Relaxed structures from a DFT study of interstitial H near the interface of amorphous Al2O3 on monolayer MoS2

They can include metastable forms and reference structures, such as a clean host or a free molecule. Learned potentials proposed many of the starting structures, and made any amorphous part.

A periodic cell (Al60H9Mo16O94S32, charge -1), relaxed in r2SCAN+rVV10:
211
Lattice="12.6898 0 0 0 10.9897 0 0 0 19.6064" pbc="T T T"
S 5.237 10.071 1.394
S 3.582 1.772 1.491
S 6.755 1.801 1.486
S 9.926 1.797 1.504
S 1.982 4.514 1.471
S 5.164 4.547 1.476
S 11.506 4.536 1.485
S 8.341 4.562 1.483
S 0.379 7.277 1.482
S 3.552 7.315 1.503
S 6.739 7.303 1.498
S 9.902 7.312 1.495
S 2.011 9.978 1.543
S 8.337 10.042 1.5
S 11.469 10.039 1.496
S 0.38 1.781 1.581
Mo 5.182 0.838 3.04
Mo 8.332 0.885 3.047
Mo 3.577 3.615 3.034
Mo 6.763 3.645 3.04
Mo 9.917 3.643 3.046
Mo 1.938 6.325 3.034
Mo 5.148 6.374 3.039
Mo 8.326 6.385 3.045
Mo 11.488 6.371 3.037
Mo 3.752 9.201 3.043
Mo 11.487 0.846 3.079
Mo 2.001 0.856 3.06
Mo 0.413 3.643 3.072
Mo 0.316 9.085 3.055
Mo 9.929 9.144 3.071
Mo 6.725 9.158 3.052
S 0.41 1.782 4.619
S 3.593 1.781 4.586
S 6.747 1.806 4.6
S 9.912 1.813 4.601
S 2.01 4.533 4.617
S 5.157 4.543 4.59
S 8.335 4.558 4.604
S 11.497 4.563 4.594
S 0.389 7.259 4.599
S 3.548 7.313 4.57
S 6.733 7.294 4.602
S 9.91 7.292 4.609
S 2.008 9.964 4.55
S 8.325 10.05 4.617
S 11.5 10.032 4.657
S 5.23 10.078 4.694
H 2.033 10.673 6.56
H 8.38 6.957 6.751
H 8.886 1.561 6.918
H 3.183 2.282 7.289
O 11.407 3.459 7.31
O 2.23 2.609 7.381
O 2.241 10.896 7.49
O 11.669 6.503 7.744
O 8.542 6.869 7.705
O 10.546 9.099 7.741
O 12.302 0.614 7.84
O 9.352 1.522 7.759
O 4.727 2.042 7.822
O 0.738 8.856 7.91
Al 11.107 1.95 8.02
O 6.694 4.536 8.016
O 3.919 4.801 8.068
O 1.097 5.305 8.082
Al 12.034 4.795 8.16
Al 10.249 7.482 8.197
Al 11.996 9.848 8.242
Al 1.284 1.308 8.252
Al 0.753 7.095 8.305
O 2.739 7.559 8.337
Al 5.298 3.602 8.396
Al 2.288 4.074 8.405
O 4.565 9.902 8.428
Al 2.491 9.356 8.458
Al 7.149 6.065 8.582
O 5.649 7.136 8.569
Al 5.198 0.605 8.685
Al 3.995 6.421 8.741
O 6.859 1.081 9.159
O 0.503 2.726 9.271
Al 5.54 8.731 9.34
Al 8.608 1.417 9.402
O 2.3 1.077 9.708
O 10.698 1.912 9.782
O 11.597 4.7 9.898
O 10.123 7.125 9.908
O 0.231 7.253 10.029
O 2.721 3.788 10.1
O 12.039 9.912 10.053
O 5.328 3.435 10.22
O 6.886 9.344 10.245
O 9.335 10.975 10.175
O 7.596 6.164 10.306
O 2.163 9.617 10.252
O 4.864 0.561 10.503
O 3.762 6.164 10.517
Al 1.716 2.474 10.633
O 8.044 2.551 10.671
Al 11.841 3.043 10.658
Al 11.541 6.278 10.745
Al 11.09 0.253 10.783
Al 3.14 0.124 10.934
Al 6.233 1.918 10.86
O 4.661 8.58 10.861
Al 0.566 8.796 10.909
Al 4.048 4.462 11.107
Al 8.217 10.062 11.108
Al 8.95 7.076 11.303
O 12.515 1.157 11.402
Al 3.421 7.585 11.591
Al 5.636 9.935 11.737
O 0.594 3.288 11.839
Al 6.838 5.574 11.772
O 9.166 8.772 11.819
O 7.061 0.164 12.017
O 2.594 1.658 12.128
Al 8.875 3.089 12.09
O 10.614 3.405 12.058
O 10.223 6.122 12.115
O 1.76 7.907 12.138
O 12.57 5.683 12.292
O 5.322 4.97 12.366
O 12.059 8.407 12.36
O 3.917 10.329 12.407
O 10.575 10.795 12.519
O 5.869 2.276 12.647
O 2.926 4.353 12.631
O 7.722 4.288 12.687
O 7.744 6.758 12.732
Al 0.718 1.589 12.877
Al 10.529 9.081 12.995
Al 1.05 4.438 13.117
Al 10.987 4.842 13.089
Al 0.471 7.153 13.154
O 4.046 7.162 13.245
O 6.246 9.017 13.184
O 8.812 1.789 13.253
Al 7.08 1.228 13.633
Al 3.225 2.688 13.635
O 1.396 0.028 13.702
Al 10.328 1.036 13.729
Al 6.07 3.803 13.73
Al 3.475 5.607 13.936
Al 3.14 10.789 13.852
Al 8.171 5.652 14.04
O 12.013 1.54 14.113
O 1.617 5.876 14.136
O 1.502 2.847 14.158
Al 4.956 8.37 14.159
O 12.224 4.325 14.347
O 9.666 4.687 14.319
O 9.501 8.632 14.456
O 3.769 1.249 14.632
O 4.327 3.882 14.566
O 12.113 7.122 14.716
O 6.62 5.215 14.832
Al 7.531 9.135 14.753
O 6.969 10.893 14.832
O 6.856 2.61 14.857
O 3.724 9.486 14.92
O 11.737 9.747 14.979
Al 0.307 10.923 15.075
O 9.809 0.421 15.249
Al 12.626 2.795 15.412
O 6.083 8.212 15.5
Al 0.065 5.603 15.709
O 3.783 6.022 15.671
O 8.557 6.547 15.65
Al 10.228 7.112 15.711
Al 12.587 8.371 16.036
Al 10.09 9.777 16.044
Al 9.915 4.306 16.065
O 1.249 9.555 16.071
O 0.567 1.249 16.257
O 10.825 2.796 16.287
Al 4.134 1.372 16.384
Al 4.199 4.412 16.362
O 11.02 5.628 16.412
O 8.295 9.592 16.427
O 0.698 4.085 16.535
Al 7.221 5.62 16.494
Al 2.949 9.511 16.504
Al 7.069 2.693 16.596
Al 9.912 1.35 16.735
O 1.012 6.94 16.664
Al 7.116 10.969 16.681
O 3.334 2.885 16.784
O 8.288 4.135 16.793
O 10.932 8.308 16.786
O 5.789 1.313 16.9
Al 2.728 6.637 16.989
O 3.063 0.16 17.19
O 8.21 1.418 17.164
O 5.799 4.058 17.161
Al 5.615 8.056 17.196
O 3.701 8.126 17.317
O 10.615 10.934 17.512
Al 1.994 3.701 17.636
O 6.336 6.578 17.636
Al 1.415 0.734 17.698
O 5.995 9.752 17.705
O 3.018 5.112 17.82
H 5.763 4.291 18.107
H 11.385 10.758 18.091
O 0.412 10.606 18.519
O 1.541 2.29 18.592
H 5.674 10.083 18.563
H 0.649 10.221 19.371
H 1.046 2.269 19.454

A periodic cell (Al60H9Mo16O94S32, charge +1), relaxed in r2SCAN+rVV10:
211
Lattice="12.6898 0 0 0 10.9897 0 0 0 19.6064" pbc="T T T"
S 3.66 1.58 1.541
S 6.827 1.581 1.549
S 2.064 4.33 1.548
S 5.244 4.324 1.548
S 8.409 4.326 1.548
S 11.585 4.329 1.534
S 0.479 7.078 1.52
S 3.671 7.067 1.534
S 9.985 7.084 1.544
S 2.086 9.816 1.55
S 5.253 9.821 1.54
S 0.453 1.586 1.609
S 9.992 1.579 1.551
S 6.825 7.074 1.559
S 8.409 9.824 1.551
S 11.551 9.823 1.556
Mo 2.075 0.668 3.099
Mo 5.24 0.662 3.102
Mo 8.408 0.663 3.11
Mo 11.568 0.656 3.12
Mo 0.477 3.434 3.119
Mo 3.654 3.411 3.102
Mo 6.826 3.409 3.111
Mo 10.002 3.418 3.101
Mo 2.071 6.17 3.086
Mo 5.239 6.15 3.111
Mo 8.414 6.154 3.106
Mo 11.585 6.166 3.083
Mo 0.467 8.903 3.083
Mo 3.674 8.893 3.093
Mo 6.829 8.911 3.11
Mo 9.989 8.909 3.117
S 11.583 4.357 4.644
S 0.481 7.079 4.645
S 2.065 9.797 4.612
S 0.479 1.585 4.667
S 3.655 1.576 4.653
S 6.821 1.577 4.67
S 9.993 1.589 4.665
S 5.236 4.319 4.67
S 8.417 4.323 4.669
S 2.072 4.353 4.655
S 3.652 7.07 4.66
S 6.827 7.073 4.666
S 10.003 7.072 4.66
S 5.24 9.822 4.663
S 8.409 9.825 4.678
S 11.588 9.813 4.668
H 1.89 10.742 6.539
H 8.331 6.983 6.858
H 9.11 2.331 7.195
H 3.15 2.447 7.295
O 2.181 2.756 7.347
O 2.2 0.023 7.415
O 11.264 3.659 7.399
O 10.479 9.28 7.659
O 4.679 2.161 7.761
O 11.574 6.717 7.771
O 8.494 6.979 7.814
O 0.697 8.988 7.837
O 12.283 0.751 7.865
O 9.45 1.805 7.926
O 6.644 4.646 8.142
O 3.829 4.891 8.102
O 1.003 5.448 8.056
Al 1.279 1.416 8.189
Al 11.925 5.025 8.169
Al 11.945 9.98 8.213
Al 11.267 2.186 8.289
Al 0.723 7.248 8.303
O 2.691 7.666 8.332
Al 10.172 7.711 8.253
O 4.493 10.027 8.31
Al 5.218 3.703 8.427
Al 2.17 4.191 8.44
Al 2.459 9.479 8.423
O 5.59 7.213 8.54
Al 5.118 0.725 8.653
Al 7.094 6.183 8.704
Al 3.933 6.511 8.78
O 6.783 1.222 9.154
O 0.369 2.857 9.199
Al 5.453 8.84 9.217
Al 8.52 1.55 9.421
O 2.295 1.245 9.62
O 11.48 4.993 9.913
O 0.224 7.403 10.021
O 10.054 7.506 10.003
O 11.955 9.953 10.005
O 10.819 2.046 10.063
O 2.538 3.894 10.142
O 6.798 9.497 10.072
O 9.32 0.136 10.167
O 5.183 3.447 10.225
O 2.075 9.784 10.177
O 7.552 6.37 10.441
O 4.764 0.609 10.459
O 3.75 6.216 10.546
Al 1.538 2.502 10.619
O 7.989 2.713 10.675
O 4.528 8.682 10.701
Al 11.194 0.343 10.833
Al 11.689 3.447 10.755
Al 11.492 6.585 10.805
Al 2.995 0.259 10.917
Al 6.175 2.003 10.87
Al 0.577 8.948 10.891
Al 8.086 10.245 10.974
Al 3.959 4.5 11.119
O 0.152 0.918 11.396
Al 8.893 7.338 11.383
Al 5.436 10.108 11.545
Al 3.456 7.641 11.621
O 6.94 0.319 11.879
O 0.432 3.3 11.851
Al 6.814 5.73 11.899
O 2.558 1.758 12.098
Al 8.827 3.231 12.099
O 10.51 3.728 12.132
O 1.793 8.005 12.122
O 8.717 9.025 12.085
O 10.192 6.412 12.16
O 12.545 5.766 12.282
O 12.091 8.438 12.324
O 3.775 10.396 12.335
O 5.326 5.006 12.372
O 10.636 10.809 12.513
O 5.878 2.369 12.643
O 2.895 4.384 12.647
O 7.788 4.488 12.792
Al 0.77 1.548 12.899
O 7.667 6.98 12.918
O 6.002 9.101 12.889
Al 1.013 4.454 13.115
Al 10.972 5.134 13.15
Al 0.549 7.191 13.139
O 8.852 1.854 13.183
O 4.066 7.18 13.277
Al 10.816 9.206 13.282
Al 7.112 1.243 13.564
Al 3.223 2.722 13.616
Al 10.319 1.051 13.713
Al 7.622 8.928 13.722
O 1.437 0.038 13.777
Al 6.065 3.834 13.764
Al 3.167 10.762 13.875
Al 3.476 5.625 13.995
O 12.007 1.549 14.07
O 1.479 2.867 14.139
O 1.621 5.905 14.119
Al 8.096 5.847 14.207
Al 5.023 8.387 14.168
O 12.185 4.372 14.346
O 9.564 8.508 14.445
O 9.741 5.231 14.499
O 3.781 1.264 14.578
O 4.329 3.907 14.562
O 7.242 10.736 14.578
O 12.12 7.098 14.683
O 6.907 2.588 14.814
O 11.736 9.718 14.828
O 6.623 5.24 14.905
O 3.794 9.475 14.964
O 6.522 8.143 15.059
Al 0.308 10.9 15.093
O 9.823 0.348 15.208
Al 12.626 2.788 15.368
Al 0.079 5.572 15.727
O 3.798 6.016 15.742
Al 10.231 7.021 15.69
O 8.441 6.7 16.015
Al 12.627 8.265 16.044
Al 10.121 9.728 16.049
Al 9.996 4.327 16.133
O 1.177 9.548 16.067
O 10.821 2.774 16.193
O 0.531 1.244 16.255
Al 4.125 1.345 16.328
Al 4.293 4.393 16.425
Al 7.171 10.883 16.446
O 0.709 4.041 16.509
O 11.087 5.627 16.547
Al 2.897 9.461 16.522
Al 7.006 2.628 16.578
Al 7.137 5.317 16.635
O 5.798 1.174 16.726
Al 9.904 1.329 16.669
O 0.982 6.87 16.661
Al 7.291 8.16 16.652
O 10.979 8.28 16.736
O 8.449 9.512 16.661
O 3.377 2.868 16.782
O 8.388 4.047 16.781
O 3.034 0.154 17.137
O 8.199 1.35 17.063
O 5.899 4.052 17.09
Al 2.713 6.64 17.061
O 6.226 9.53 17.35
O 10.713 10.951 17.431
O 3.34 8.174 17.531
Al 2.025 3.687 17.59
O 6.647 6.749 17.641
Al 1.42 0.74 17.675
H 5.332 9.468 17.695
O 3 5.095 17.884
H 11.444 10.793 18.062
H 5.896 6.807 18.24
O 1.571 2.293 18.588
O 0.426 10.689 18.611
H 0.749 9.998 19.192
H 1.047 2.284 19.415

A periodic cell (Al60H9Mo16O94S32, charge +1), relaxed in HSE06+D3(BJ):
211
Lattice="12.6898 0 0 0 10.9897 0 0 0 19.6064" pbc="T T T"
S 0.444 1.686 1.643
S 3.649 1.676 1.587
S 6.814 1.675 1.593
S 9.98 1.674 1.596
S 2.051 4.423 1.596
S 5.23 4.418 1.595
S 8.397 4.42 1.594
S 11.574 4.424 1.584
S 0.467 7.169 1.571
S 3.656 7.159 1.585
S 6.812 7.166 1.605
S 9.975 7.177 1.592
S 2.071 9.909 1.597
S 5.239 9.913 1.587
S 8.397 9.916 1.596
S 11.54 9.916 1.6
Mo 2.062 0.764 3.121
Mo 5.228 0.755 3.127
Mo 8.395 0.757 3.133
Mo 11.558 0.751 3.141
Mo 0.464 3.526 3.146
Mo 3.642 3.504 3.129
Mo 6.813 3.503 3.136
Mo 9.99 3.512 3.128
Mo 5.226 6.244 3.139
Mo 8.402 6.248 3.132
Mo 2.058 6.261 3.117
Mo 11.573 6.259 3.114
Mo 0.453 8.995 3.111
Mo 3.661 8.987 3.12
Mo 6.817 9.005 3.136
Mo 9.977 9.003 3.143
S 2.05 9.896 4.614
S 0.467 1.677 4.668
S 3.642 1.669 4.656
S 6.809 1.67 4.673
S 9.981 1.681 4.666
S 2.059 4.442 4.665
S 5.224 4.412 4.675
S 8.404 4.417 4.673
S 11.569 4.45 4.654
S 0.468 7.172 4.654
S 3.639 7.164 4.668
S 6.815 7.167 4.672
S 9.991 7.166 4.665
S 5.228 9.916 4.669
S 8.396 9.921 4.682
S 11.575 9.91 4.671
H 1.93 10.713 6.553
H 8.33 6.969 6.871
H 9.116 2.256 7.19
H 3.153 2.414 7.321
O 2.19 2.719 7.366
O 11.285 3.615 7.403
O 2.197 10.971 7.444
O 10.499 9.232 7.674
O 4.69 2.132 7.776
O 11.581 6.668 7.781
O 8.495 6.949 7.821
O 12.29 0.714 7.881
O 9.46 1.764 7.937
O 0.7 8.944 7.854
O 3.828 4.86 8.118
O 1.009 5.41 8.072
Al 1.281 1.382 8.205
O 6.634 4.626 8.151
Al 11.938 4.977 8.179
Al 11.955 9.942 8.228
Al 11.274 2.149 8.294
Al 0.72 7.205 8.316
O 2.691 7.631 8.347
Al 10.184 7.666 8.26
O 4.503 10.003 8.309
Al 5.219 3.674 8.44
Al 2.446 9.439 8.442
Al 2.174 4.154 8.457
O 5.587 7.186 8.549
Al 5.125 0.696 8.663
Al 7.091 6.157 8.71
Al 3.933 6.479 8.793
O 6.791 1.189 9.163
O 0.375 2.825 9.209
Al 5.442 8.812 9.217
Al 8.53 1.512 9.431
O 2.29 1.21 9.633
O 11.482 4.945 9.915
O 0.215 7.363 10.027
O 10.056 7.458 10.005
O 11.968 9.922 10.016
O 10.821 2.006 10.063
O 6.779 9.476 10.075
O 9.32 0.098 10.175
O 5.191 3.414 10.232
O 2.545 3.851 10.151
O 2.069 9.753 10.188
O 7.553 6.338 10.442
O 4.763 0.58 10.46
Al 1.539 2.465 10.629
O 3.753 6.179 10.553
O 8 2.679 10.673
O 4.517 8.651 10.697
Al 11.202 0.309 10.835
Al 11.698 3.401 10.756
Al 11.488 6.536 10.798
Al 2.998 0.226 10.918
Al 6.188 1.971 10.867
Al 0.579 8.902 10.893
Al 8.076 10.213 10.968
Al 3.966 4.463 11.117
O 0.147 0.909 11.396
Al 8.896 7.301 11.384
Al 5.436 10.08 11.53
Al 3.457 7.606 11.617
O 6.94 0.289 11.872
O 0.44 3.274 11.851
Al 6.822 5.693 11.896
O 2.558 1.722 12.102
Al 8.836 3.195 12.094
O 10.516 3.689 12.125
O 1.796 7.959 12.108
O 8.699 8.988 12.071
O 10.199 6.376 12.153
O 12.544 5.727 12.272
O 12.108 8.408 12.327
O 3.777 10.366 12.328
O 5.333 4.976 12.369
O 10.648 10.765 12.507
O 5.9 2.338 12.631
O 2.904 4.343 12.642
O 7.798 4.454 12.777
Al 0.775 1.521 12.897
O 7.674 6.943 12.907
O 5.998 9.072 12.871
Al 1.017 4.421 13.11
Al 10.98 5.097 13.133
Al 0.554 7.147 13.12
O 8.868 1.816 13.171
O 4.067 7.151 13.269
Al 10.844 9.172 13.284
Al 7.126 1.213 13.543
Al 3.219 2.693 13.61
Al 10.33 1.011 13.698
Al 6.074 3.798 13.746
Al 7.616 8.902 13.695
O 1.439 0.01 13.768
Al 3.166 10.741 13.859
Al 3.487 5.587 13.97
O 12.013 1.513 14.063
O 1.479 2.838 14.132
O 1.628 5.871 14.092
Al 5.021 8.366 14.146
Al 8.108 5.812 14.189
O 12.19 4.34 14.333
O 9.587 8.471 14.422
O 4.339 3.867 14.543
O 9.749 5.191 14.476
O 7.253 10.703 14.55
O 3.781 1.237 14.562
O 12.127 7.065 14.662
O 6.92 2.554 14.79
O 11.75 9.689 14.821
O 6.635 5.203 14.881
O 3.793 9.453 14.942
O 6.522 8.118 15.031
Al 0.315 10.876 15.083
O 9.833 0.311 15.188
Al 12.626 2.758 15.354
Al 0.076 5.54 15.707
O 3.8 5.97 15.713
Al 10.243 6.993 15.653
O 8.451 6.668 15.97
Al 12.632 8.232 16.019
Al 10.133 9.693 16.027
Al 10.002 4.298 16.104
O 1.176 9.52 16.054
O 0.535 1.218 16.242
O 10.82 2.743 16.172
Al 4.131 1.312 16.306
Al 4.301 4.357 16.396
Al 7.184 10.849 16.41
Al 7.011 2.592 16.548
O 0.707 4.01 16.491
O 11.087 5.598 16.52
Al 2.893 9.433 16.496
Al 9.907 1.295 16.641
Al 7.147 5.279 16.604
O 0.986 6.836 16.63
Al 7.307 8.127 16.612
O 8.461 9.478 16.627
O 5.804 1.138 16.694
O 10.986 8.244 16.71
O 3.386 2.836 16.76
O 8.396 4.016 16.755
O 8.203 1.316 17.031
Al 2.716 6.602 17.021
O 3.034 0.126 17.114
O 5.908 4.019 17.061
O 6.251 9.495 17.323
O 10.712 10.922 17.412
O 3.34 8.136 17.483
Al 2.032 3.656 17.557
O 6.681 6.715 17.611
H 5.352 9.427 17.642
Al 1.427 0.72 17.66
O 3.001 5.062 17.85
H 11.448 10.779 18.035
H 5.943 6.773 18.22
O 1.587 2.273 18.573
O 0.425 10.69 18.602
H 0.746 10.053 19.239
H 1.064 2.274 19.394

A periodic cell (Al60H9Mo16O94S32, net moment 1 μB), relaxed in HSE06+D3(BJ):
211
Lattice="12.6898 0 0 0 10.9897 0 0 0 19.6064" pbc="T T T"
H 5.963 5.172 0.294
S 5.203 4.661 1.323
S 3.495 1.845 1.545
S 6.679 1.818 1.492
S 9.862 1.837 1.531
S 8.304 4.595 1.497
S 11.452 4.584 1.536
S 0.328 7.329 1.519
S 3.487 7.333 1.503
S 9.856 7.346 1.522
S 6.7 7.361 1.507
S 5.095 10.076 1.513
S 8.274 10.079 1.521
S 0.311 1.854 1.612
S 1.901 4.563 1.577
S 1.928 10.072 1.554
S 11.41 10.082 1.55
Mo 5.095 0.921 3.044
Mo 8.259 0.924 3.048
Mo 6.693 3.678 2.992
Mo 5.102 6.425 3.006
Mo 8.268 6.419 3.046
Mo 1.921 0.914 3.087
Mo 11.422 0.912 3.096
Mo 3.447 3.631 3.146
Mo 0.312 3.687 3.126
Mo 9.854 3.679 3.062
Mo 1.919 6.42 3.059
Mo 11.434 6.419 3.062
Mo 3.52 9.146 3.056
Mo 0.313 9.153 3.065
Mo 6.685 9.171 3.055
Mo 9.843 9.167 3.08
S 5.1 4.584 4.535
S 0.326 1.829 4.637
S 3.517 1.792 4.626
S 9.825 1.848 4.599
S 6.672 1.861 4.565
S 8.241 4.581 4.575
S 11.403 4.617 4.617
S 0.331 7.328 4.601
S 3.526 7.313 4.58
S 6.667 7.325 4.577
S 9.843 7.327 4.599
S 1.915 10.043 4.57
S 5.099 10.081 4.591
S 8.253 10.091 4.606
S 11.43 10.067 4.623
S 1.897 4.613 4.656
H 2.021 10.592 6.598
H 8.394 6.912 6.779
H 9.106 1.91 7.061
H 3.249 2.283 7.336
O 11.439 3.468 7.327
O 2.284 2.585 7.379
O 2.317 10.849 7.482
O 11.695 6.53 7.704
O 8.56 6.842 7.726
O 10.604 9.092 7.67
O 12.392 0.596 7.843
O 4.761 1.997 7.795
O 9.505 1.6 7.876
O 0.794 8.844 7.878
O 6.668 4.524 8.023
O 3.888 4.745 8.127
Al 12.051 4.842 8.128
O 1.115 5.297 8.081
Al 1.38 1.263 8.244
Al 11.302 1.993 8.179
Al 10.279 7.502 8.2
Al 12.043 9.827 8.234
Al 0.808 7.095 8.317
O 2.768 7.528 8.335
Al 5.284 3.564 8.418
O 4.594 9.853 8.445
Al 2.236 4.008 8.491
Al 2.55 9.326 8.49
Al 7.157 6.034 8.62
O 5.651 7.095 8.602
Al 5.201 0.571 8.707
Al 3.995 6.37 8.785
O 6.872 1.035 9.139
O 0.534 2.718 9.218
Al 8.593 1.362 9.406
Al 5.558 8.688 9.387
O 2.393 1.058 9.683
O 10.906 1.888 9.935
O 11.61 4.782 9.858
O 10.143 7.172 9.903
O 0.272 7.266 10.016
O 12.068 9.866 10.018
O 5.296 3.347 10.209
O 2.666 3.71 10.173
O 9.402 10.986 10.172
O 7.637 6.151 10.321
O 6.92 9.309 10.258
O 2.2 9.608 10.253
O 4.901 0.503 10.514
O 3.741 6.116 10.54
O 8.068 2.533 10.639
Al 1.648 2.338 10.664
Al 11.824 3.228 10.683
Al 11.258 0.249 10.815
Al 11.566 6.354 10.754
Al 6.253 1.883 10.862
O 4.686 8.526 10.906
Al 0.616 8.801 10.914
Al 3.171 0.1 10.959
Al 4.034 4.404 11.117
Al 8.272 10.059 11.092
Al 8.976 7.101 11.321
O 0.181 0.907 11.391
Al 3.458 7.515 11.644
Al 5.674 9.914 11.75
O 0.536 3.213 11.842
Al 6.879 5.568 11.79
O 9.207 8.79 11.844
O 7.104 0.135 12.001
O 10.6 3.492 12.029
Al 8.886 3.084 12.066
O 10.28 6.187 12.102
O 1.798 7.886 12.139
O 2.647 1.626 12.154
O 5.36 4.925 12.295
O 12.604 5.66 12.251
O 12.096 8.384 12.322
O 3.953 10.311 12.43
O 10.68 10.792 12.497
O 5.928 2.24 12.621
O 2.914 4.34 12.646
O 7.752 4.276 12.68
O 7.783 6.752 12.741
Al 0.789 1.509 12.917
Al 10.593 9.076 13.021
Al 1.041 4.396 13.098
Al 10.991 4.899 13.087
Al 0.497 7.127 13.127
O 8.871 1.766 13.201
O 6.253 8.987 13.188
O 4.048 7.097 13.323
Al 7.134 1.211 13.611
Al 3.236 2.671 13.621
Al 10.365 1.012 13.704
Al 6.129 3.772 13.681
O 1.449 0 13.786
Al 3.184 10.798 13.87
Al 3.427 5.556 14.007
O 12.04 1.516 14.082
O 1.512 2.823 14.138
Al 8.156 5.68 14.096
O 1.597 5.844 14.134
Al 4.95 8.369 14.16
O 12.222 4.312 14.305
O 9.685 4.761 14.302
O 4.382 3.839 14.476
O 9.509 8.609 14.458
O 3.775 1.262 14.66
O 12.131 7.114 14.659
Al 7.527 9.11 14.744
O 6.92 2.577 14.815
O 6.603 5.206 14.801
O 6.99 10.869 14.792
O 3.705 9.47 14.928
O 11.751 9.719 14.911
Al 0.302 10.911 15.098
O 9.816 0.394 15.204
Al 12.63 2.797 15.38
O 6.07 8.2 15.489
Al 0.096 5.608 15.655
O 8.514 6.524 15.705
Al 10.176 7.091 15.738
O 3.687 5.819 15.8
Al 9.956 4.311 16.024
Al 12.579 8.341 15.981
Al 10.076 9.76 16.009
O 0.546 1.26 16.248
O 10.841 2.781 16.222
Al 4.475 4.29 16.233
O 1.193 9.585 16.179
Al 4.127 1.397 16.406
O 11.051 5.636 16.389
O 8.288 9.586 16.409
O 0.721 4.082 16.47
Al 2.92 9.492 16.5
Al 7.071 2.714 16.574
Al 7.147 5.471 16.573
O 1.009 6.964 16.605
Al 7.115 10.974 16.628
Al 9.894 1.355 16.668
O 3.409 2.976 16.813
O 8.384 4.094 16.772
O 10.935 8.308 16.755
O 5.782 1.275 16.874
O 5.957 4.049 17.05
O 8.205 1.402 17.13
Al 2.681 6.577 17.089
O 3.047 0.165 17.199
Al 5.618 8.034 17.175
O 3.684 8.1 17.3
O 10.605 10.947 17.469
Al 2.021 3.791 17.601
Al 1.403 0.765 17.674
O 6.362 6.599 17.67
O 6.002 9.736 17.686
H 11.388 10.818 18.033
O 2.68 5.255 18.186
H 5.518 10.159 18.399
O 1.574 2.338 18.551
O 0.348 10.811 18.645
H 0.617 10.085 19.201
H 1.026 2.357 19.353
